Calculations on VW2Se4Te2 in P3m1 with HSE06 hybrid DFT yield a largest spin moment on one atom of 1.309 μB.